Calculated properties

r2SCAN+rVV10 gives a film of cubic CoSi(110) on monoclinic Hf2Te(100) a W_sep of 2.03 J/m^2, a minimum interfacial distance of 2.56 Å and a work function difference (film minus the substrate) of 1.07 eV.
r2SCAN+rVV10 gives P4/mmm CoPt(001) on I41/amd TiO2(112) (remark: this method failed a lab check: work of separation) a W_sep of 1.59 J/m^2.